DFT results

Ca2LaMg5 (I4/mmm) | r2SCAN meta-GGA | V/N 28.9 Å^3/atom
C9H17NO4 (P2_1) | r2SCAN+rVV10 shifted to the HSE06 gap | long-wavelength index of refraction 1.59 | ε_inf 2.53 | refractive index at 589 nm 1.60 | zero-frequency electronic birefringence Δn(0) 0.007 | refractive-index anisotropy at 589 nm 0.007 | Abbe number 73